Computed values

r²SCAN run on CdZnO2 [P3m1, No. 156], phosphorus on the oxygen site (next to 4 Zn), on 1 of 16 sublattice sites finished: unit-cell edge length a = 3.429 angstrom, c = 11.42 angstrom, mean dopant-site bond length (CN = 4) = 2.271 angstrom, volume change per atom = 3.338 %
GGA-PBE run on Cd3MnS4 [I-42m, No. 121], gallium on the cadmium site (site 2 of 2), on 1 of 12 sublattice sites finished: unit-cell edge length a = 5.821 angstrom, c = 11.60 angstrom, mean dopant-site bond length (CN = 4) = 2.449 angstrom, volume change per atom = -0.799 %
r²SCAN run on In2PSb [R3m, No. 160], tin on the antimony site, on 1 of 7 sublattice sites finished: unit-cell edge length a = 4.378 angstrom, c = 21.88 angstrom, mean dopant-site bond length (CN = 4) = 2.749 angstrom, volume change per atom = -0.191 %
r²SCAN run on SnSiGe2 [P-4m2] finished: unit-cell edge length a = 4.111 angstrom, c = 5.861 angstrom
DFT-LDA run on tetragonal rutile VO2, niobium on the vanadium site, on 1 of 8 sublattice sites finished: unit-cell edge length a = 4.565 angstrom, c = 2.759 angstrom, mean dopant-site bond length (CN = 6) = 1.971 angstrom, volume change per atom = 2.729 %
GGA-PBEsol run on MgZnO2 [Pmn2_1, No. 31], aluminum on the magnesium site, (001) biaxial strain ε = +2% ({0001} in hexagonal indices), 25% Al substitution finished: unit-cell edge length a = 3.334 angstrom, b-axis length = 5.719 angstrom, c = 5.074 angstrom, mean dopant-site bond length (CN = 4) = 1.822 angstrom, volume change per atom = 0.786 %
PBE+D3(BJ) run on Ga2SeS [P-3m1, No. 164] finished: unit-cell edge length a = 3.692 angstrom, c = 31.40 angstrom
GGA-PBE run on ZrTiTe4, ultrathin sheet finished: unit-cell edge length a = 3.884 angstrom, b-axis length = 6.746 angstrom, mean nearest-neighbour distance = 2.822 angstrom, distance between the outermost atomic planes = 3.576 angstrom, Te–neighbour distance averaged over the 3 closest atoms = 2.852 angstrom